Computed values

Ag3 Ba5 [Fmmm] by GGA-PBEsol → DOS within ~0.4 eV of E_F 0.992 states/eV per atom
Sr3Ca2Sb3 [P63/mcm], Sc substituting for Ca, 1 in 8 by MS0 → DOS within ~0.4 eV of E_F 0.384 states/eV per atom
Cr1 Mo7 [R-3m], neutral Mo-on-Cr antisite defect, calculated in a cell of 32 atoms by HSE06 hybrid DFT → DOS within ~0.4 eV of E_F 0.490 states/eV per atom
C1 Rh1 V2 [P63/mmc], neutral Rh monovacancy, calculated in a cell of 32 atoms by HSE06 hybrid DFT → DOS within ~0.4 eV of E_F 0.535 states/eV per atom